1. hydroxylated monoclinic HfO2(-111), with 2.3 terminal OH and 2.3 bridging OH per nm², reaction O-H* + CoCp2 → O-Co(C5H5)* + CpH (first ligand exchange), 1.31 nm² cell: transition-state theory on HSE06-D3(BJ)//r2SCAN+rVV10 (remark: r2SCAN+rVV10 missed its lab check on barriers; a higher saddle may lie on the way; a spin crossing wasn't calculated; the barrier may be largely the molecule's release from another site) log10 of the rate constant of crossing the barrier in s⁻¹ (from the adsorbed state, 100 °C) -1.1, log10 of the rate constant of crossing the barrier in s⁻¹ (from the adsorbed state, 200 °C) 2.0, log10 of the rate constant of crossing the barrier in s⁻¹ (from the adsorbed state, 300 °C) 4.0, log10 of the rate constant of crossing the barrier in s⁻¹ (from the adsorbed state, 400 °C) 5.4
2. a Si dangling bond (backed by two N and one O) with added O near the interface of Si2N2O on Si(001), 3.4 Å into the amorphous Si2N2O from interface 2: HISS (remark: one site in one model; shallow levels aren't counted; a lower structure may be missing; the passivant also bonds to other atoms) stable charge across the gap of Si -1 e
3. aqueous cleavage of the Si-O bond of Si(OH)3-OB(OH)3⁻ (a cluster model of borosilicate glass) by HF with H3PO4, associative reaction path, 1 M etchant as a preformed complex, 3 added explicit waters: PBE0-D3(BJ)/SMD//B3LYP-D4 (remark: this method missed its lab check; in ωB97M-V/SMD it lies below a neighboring minimum, so is no barrier from that side) Gibbs energy of the second transition state relative to the separated reactants (H transfer, 25 °C) 6.2 kJ/mol
4. Dy₂O₃ (space group Ia3̄), selenium incorporated on the oxygen sublattice, under the most favourable growth conditions for the dopant, Δμ_Se = 0 eV and Δμ_O = -2.11 eV relative to the elemental phases: r2SCAN with HSE06 band edges + a polaron self-interaction correction (remark: the guest's 4f shell is frozen; not checked against measurements) formation energy with Fermi level at valence band top (charge +1) 0.80 eV
5. wurtzite GaN (space group P6₃mc), platinum incorporated on the gallium sublattice, charge +1, spin 1, about Cs symmetry, nucleus: Ga with 4 N at 1.93 to 1.96 Å, 3.18 Å from the atom with the most spin, mean of 2 alike: DD-PBE0 on HSE06 geometries (remark: the ground state is unsure) quadrupole coupling eQVzz/h of ⁶⁹Ga 9.92 MHz, net spin on the atom (in its Voronoi cell) 0.009 electrons
6. hexagonal ZnO (P63mc) with Re substituting for 2.78% of the Zn atoms (1.2×10²¹ cm⁻³), neutral-dopant supercell, cell held at the pristine r2SCAN lattice, point symmetry 1 at the site, spin-orbit coupling omitted: HSE06 on r2SCAN geometries (remark: not checked against measurements) calculated band gap of the undoped host 2.514 eV
7. polar orthorhombic (Pca21) ZrO2 with Ho on 12.5% of the cation sites and compensating vacancies on 3.12% of the O sites, stress-free, one quasi-random Zr28Ho4O62 cell: DFT (LDA) (remark: not checked against measurements; a more distorted form of the stress-free polar phase is lower; 4f levels left out) calculated band gap (counting any defect levels) 3.43 eV
8. t-phase Hf₀.₅Zr₀.₅O₂ (space group P42/nmc) with 3.12 cation% Sr and 6.25 cation% Ta, relaxed lattice parameters and positions (zero stress), one Zr₁₅Hf₁₄Ta₂SrO₆₄ SQS, no configurational averaging: DFT-r2SCAN (remark: the same calculation in r2SCAN+rVV10 missed its lab check; the tetragonal cell is distorted, and is tetragonal only on average) mean static permittivity (at fixed strain) 32.6, lowest principal static permittivity (at fixed strain) 23.5, middle principal static permittivity (at fixed strain) 35.9, highest principal static permittivity (at fixed strain) 38.3
9. β-Ga₂O₃, pair made of chlorine incorporated on the oxygen sublattice and lithium incorporated on the gallium sublattice, charge -1, Ga position with CN 4 and d(Ga–O) = 1.84–1.87 Å, plus O position with CN 3 and d(O–Ga) = 1.84–1.94 Å: DFT-r2SCAN Bader charge of O (mean over 3 atoms 2.2 Å from the defect's centre) -1.32 e, Bader charge of Ga (mean over 2 atoms 3.0 Å from the defect's centre) 1.91 e, Bader charge of Ga (mean over 2 atoms 3.1 Å from the defect's centre) 1.95 e, Bader charge of O (mean over 2 atoms 3.1 Å from the defect's centre) -1.30 e, Bader charge of Ga (mean over 2 atoms 3.6 Å from the defect's centre) 1.98 e, Bader charge of Ga (one atom 3.7 Å from the defect's centre) 1.99 e
10. gas-phase dissociation MnCp(CO)2(NH3) → MnCp(CO)2 + NH3: r2SCAN-D4//ωB97X-D3(BJ) (remark: not checked against measurements; the double hybrid and the other functionals disagree; a ground state's spin is unsure) bond dissociation energy at 0 K 1.19 eV
11. Ge(110) surface covered with adsorbed chlorine, reaction PH3(g) + Cl* → PH2* + HCl(g) (exchange with a surface group; the two bonds swap partners) at a surface Ge atom, surface cell area 1.36 nm²: transition-state theory on r2SCAN+rVV10 (remark: not checked against measurements; includes the strain of a crowded layer) log10 of the rate of crossing the barrier in s⁻¹ (from the gas at 1 Torr, per free site, 300 °C) -15.6, log10 of the rate of crossing the barrier in s⁻¹ (from the gas at 1 Torr, per free site, 400 °C) -13.0, log10 of the rate of crossing the barrier in s⁻¹ (from the gas at 1 Torr, per free site, 500 °C) -11.1, log10 of the rate constant of crossing the barrier in s⁻¹ (from the adsorbed state, 300 °C) -8.7, log10 of the rate constant of crossing the barrier in s⁻¹ (from the adsorbed state, 400 °C) -6.0
12. Hf₀.₅Zr₀.₅O₂ (polar orthorhombic, Pca2_1) co-doped with Gd on 12.5% and Si on 6.25% of cation sites, with charge-compensating vacancies on 3.12% of the O sublattice, relaxed lattice parameters and positions (zero stress), one Hf₁₃Zr₁₃Gd₄Si₂O₆₂ SQS, no configurational averaging: DFT-PBEsol (remark: not checked against measurements; a more distorted form of the stress-free polar phase is lower) mean optical permittivity 5.06